compound	space group	case	method	remark	result
a-Al2O3 (7.2 OH/nm²)	-	inhibitor layer of phenol (bound by phenol + OH* → C6H5O* + H2O), 1.11 nm² cell	r²SCAN+rVV10	this method missed its lab check on layers' densities and losses; one patch of a glass that a learned potential made; the slab has a lower form	full-layer coverage, until sites run out or further molecules gain over 0.7 eV less than the first 3.6 molecules per nm²
H3O⁺-mediated Si–N bond hydrolysis in Si(CH3)(OH)2–NHSiH3 (SiCN cluster model) in aqueous solution	-	3 further explicit waters, etchant at 1 mol/L, associative path	PBE0-D3(BJ)/SMD//B3LYP-D4	this method missed its lab check; ωB97M-V's Si-N barriers are far below those from measured etch rates	effective activation Gibbs energy at 25 °C (maximum rise above the lowest preceding minimum, reactants included) 43.9 kJ mol⁻¹; lg(k/s⁻¹) per bond from Eyring theory at 25 °C and c(etchant) = 1 mol/L 5.1
gas-phase dissociative electron attachment e⁻ + ZnEtCl → ZnEt⁻ + Cl	-	-	CCSD(T)//ωB97X-D3(BJ)	not checked against measurements	thermochemical threshold at 0 K 3.88 eV
amorphous In-Ga-Zn oxide (In:Ga:Zn = 3:1:2)	-	Zn atom (neighbours O at 1.95, 1.99, 2.03 and 2.06 Å; H at 1.72 Å; nearest metal Zn at 2.84 Å; 1.72 Å from the defect) at interstitial H (charge 0; as H on metal; nearest metals Zn at 1.7 Å, Zn at 1.9 Å, Zn at 2.7 Å, In at 3.0 Å and Zn at 3.1 Å)	LAK on r²SCAN geometries	a learned potential made the glass; the structure isn't a minimum in HSE06; this form is never the stable one in HSE06	s-projected atomic spin population (PAW sphere) 0.000 electrons; α minus β p-electron population in the atom's PAW sphere 0.005 electrons; d-orbital spin population in the atom's PAW sphere 0.074 electrons
hydroxylated monoclinic ZrO2(-111), with 4.5 bridging OH per nm²	-	H2 adsorbed on a full inhibitor layer of butanethiol (bound by BuSH + OH* → C4H9S* + H2O; 3.0 per nm²), 1.33 nm² cell	r²SCAN+rVV10	the reference surface relaxed to a lower form	change in the cell's dipole moment on adsorption (positive if its positive end points outward) 0.01 e Å; ZPE correction to the adsorption energy 0.12 eV; ΔS_ads^harm at 250 °C, 1 bar -104 J/(mol K)
gas-phase ion-pair formation e⁻ + GeF(dmamp) → GeF⁻ + dmamp⁺ (rearranged) + e⁻	-	dmamp: 1-dimethylamino-2-methyl-2-propoxo	r²SCAN-D4//ωB97X-D3(BJ)	not checked against measurements	thermochemical threshold at 0 K 8.35 eV
AlN(0001) slab in which three of every four top aluminum atoms carry NH2 and the fourth carries NH3	-	reaction N-H* + Ru(C6H6)(chd) → N-Ru(chd)(C6H6·H)* (Ru(C6H6)(chd) = (benzene)(1,3-cyclohexadiene)ruthenium), 1.00 nm² cell, gas at 10 Pa	transition-state theory on r²SCAN+rVV10	this method missed its lab check on sticking probabilities; a higher saddle may lie on the way; a lower path may exist; the polar slab has an unscreened field; the product can fall back, so it assumes a further step that takes 1 s; with estimated vibrations	lg(r_net / s⁻¹) per site, competing pathways excluded, T = 150 °C -40.1; lg(r_net / s⁻¹) per site, competing pathways excluded, T = 250 °C -35.3; lg(r_net / s⁻¹) per site, competing pathways excluded, T = 350 °C -32.1; lg(r_net / s⁻¹) per site, competing pathways excluded, T = 450 °C -29.7
a-Ga2O3	-	H atom (neighbours Ga at 1.54 Å (which has 3 O), Ga at 1.93 Å (4 O); nearest O at 2.38 and 2.50 Å) at an O vacancy holding one H (charge 0; as H on metal; the missing O was bonded to 3 Ga; nearest metals Ga at 1.4 Å, Ga at 1.8 Å, Ga at 2.6 Å, Ga at 3.4 Å and Ga at 3.5 Å)	LAK on r²SCAN geometries	not checked against measurements; a learned potential made the glass; this form is never the stable one in HSE06	one-third of the trace of the ¹H hyperfine tensor 2 MHz; smallest-magnitude principal value of the ¹H hyperfine tensor 0.4 MHz; ¹H hyperfine interaction along the principal axis of second-strongest coupling 0.9 MHz; largest-magnitude principal value of the ¹H hyperfine tensor 4.8 MHz
Ru on Mo's site in free-standing monolayer 2H-MoS2	-	-	r²SCAN+rVV10 + spin-orbit coupling	such values missed their lab check	charge-state transition level (+2/+1) referenced to the VBM -0.21 eV; charge-state transition level (+2/+1) under the CBM 1.94 eV; vacuum-aligned ε(+2/+1) -6.33 eV; charge-state transition level (+1/0) referenced to the VBM 0.70 eV; charge-state transition level (+1/0) under the CBM 1.03 eV; vacuum-aligned ε(+1/0) -5.42 eV
isolated slab with 6 metal-atom layers built from bulk P21/c Hf0.5Zr0.5O2 in the (100) orientation	-	Hf and Zr in alternate planes, with 1 × (O replaced by 2 F) on each face per 27 Å² cell	r²SCAN+rVV10	not checked against measurements	average net cation charge from Bader analysis in cation layer 1, counted from the termination with the higher vacuum level 2.66 e; average net cation charge from Bader analysis in cation layer 2, counted from the termination with the higher vacuum level 2.66 e; average net cation charge from Bader analysis in cation layer 3, counted from the termination with the higher vacuum level 2.66 e; average net cation charge from Bader analysis in cation layer 4, counted from the termination with the higher vacuum level 2.66 e; average net cation charge from Bader analysis in cation layer 5, counted from the termination with the higher vacuum level 2.66 e; average net cation charge from Bader analysis in cation layer 6, counted from the termination with the higher vacuum level 2.66 e
cubic GaAs	F-43m	substitutional Si on the As site at the As-core 30° Shockley partial, Burgers vector 1/6⟨112⟩, line along ⟨110⟩, glide plane (111), core structure: glide set, with its core atoms paired along the line, one defect per 16.0 Å of line	HSE06 on r²SCAN geometries	the same calculation in r2SCAN missed its lab check in Si; includes the potential of a charged line, which depends on the cell	dislocation binding energy for a Fermi level 0.12 eV above the valence band maximum, positive if attractive 0.64 eV; dislocation binding energy for a Fermi level 0.93 eV above the valence band maximum, positive if attractive 0.64 eV
0.5 ML O(3-fold hollow)/Mo(110)-(2×1)	-	surface Mo atom (bonded to 2 O and 10 Mo, and to O of the adsorbate; 1.1 Å below the adsorbate-free surface's top heavy atom) beside intact adsorbed benzaldehyde, coverage 0.89 per nm²	PBEsol ΔSCF on r²SCAN+rVV10 geometries	its lab check passed, but had no case like this	Mo 3d5/2 core-level binding energy relative to E_F (calibrated against one experimental peak) 228.34 eV; Mo 3d5/2 relative binding energy (substrate line set to zero) 0.45 eV